the KPZn(11-20) surface (space group P63/mmc, hexagonal) (slab thickness = 4.0 Å) was studied in HSE06 hybrid DFT, where its calculated band gap Eg equals 1.90 eV.

A neutral tantalum vacancy (Vac_{Ta}) (next to 5 Ge, 8 Ta and 2 V) in Ge6Ta9V (space group Amm2, orthorhombic) (32-atom supercell, referenced to the pure elements) was studied in DFT (PBEsol), where its defect formation enthalpy ΔHf equals 2.07 eV.

Within r2SCAN+SOC, Ir5Ru4 (space group I4/mmm, tetragonal) is found to have a DOS near EF (about ±0.2 eV) of 0.866 states/eV per atom.

the MoW(111) surface (space group Fd-3m, cubic) (slab thickness = 3.6 Å) was studied in PBEsol+DMFT, where its highest long-lived on-site d-electron moment in the paramagnetic (PM) phase equals 0.333 μB, its largest instantaneous d-electron local moment equals 1.776 μB and its m*/m_band equals 1.168.

Within MS1, the chalcopyrite Sb2SiZn(110) surface (slab thickness = 12.8 Å) is found to have a calculated lowest direct bandgap of 0.782 eV.

Within HSE06 hybrid DFT, HfO2 (space group Pbcn, orthorhombic) is found to have a calculated lowest direct bandgap of 6.456 eV. When HfO2 (phase not stated) is measured, the smallest direct gap is 5.9 eV.

Within OFR2, PdPtS4 (space group C2/m, monoclinic) is found to have a harmonic mean of the directional hole effective masses of 1.823 m_0.

Within HISS, the Co2Ge4La3(010) surface (space group C2/m, monoclinic) (slab thickness = 8.3 Å) is found to have a calculated band gap Eg of 0.00 eV.

Within r2SCAN meta-GGA, Nb2ScSi2 (space group P4/mbm, tetragonal) is found to have a DOS near EF (about ±0.2 eV) of 0.417 states/eV per atom.

Within PET-OMAD-S (machine-learned potential), S2Se2SiSn2 (space group Cm, monoclinic) is found to have a mean atomic volume of 27.1 Å³ per atom.

Within DFT (PBEsol), a neutral tantalum vacancy (V_{Ta}) in Co9Ta2W (space group P4/mmm, tetragonal) (supercell size: 48 atoms) is found to have a DOS near EF (about ±0.4 eV) of 1.151 states/eV per atom, a spin polarisation of the electronic states near the Fermi level of -4.79 %, a net spin magnetisation per cell of 2.366 μB and a maximum atom-resolved spin moment of 0.328 μB.

Ru2CuAl3 (space group Pmma) was studied in DFT (PBEsol), where its lowest zone-center optical phonon frequency (negative if imaginary) equals 45.39 cm⁻¹.

the CdRbSe2Tl(010) surface (space group C2/m, monoclinic) (slab thickness = 6.6 Å) was studied in HISS, where its ionization potential (IP) equals 4.63 eV.

Within HSE06 hybrid DFT, a neutral thallium vacancy (V_{Tl}) (site 2 of 2) in Br4InRbTl2 (space group P2/m, monoclinic) (supercell size: 32 atoms) is found to have a calculated width of the largest electronic gap close to EF of 2.350 eV and a calculated energy gap between occupied and unoccupied states of 0.000 eV.

the Hf3N(11-20) surface (space group P6322, hexagonal) (slab thickness = 11.0 Å) was studied in r2SCAN meta-GGA, where its DOS near EF (about ±0.2 eV) equals 0.867 states/eV per atom.

Hf3FeRh2 (space group P4/mmm) was studied in DFT (PBEsol), where its DOS near EF (about ±0.2 eV) equals 0.773 states/eV per atom, its spin polarisation of the electronic states near the Fermi level equals 11.93 % and its maximum atom-resolved spin moment equals 0.945 μB.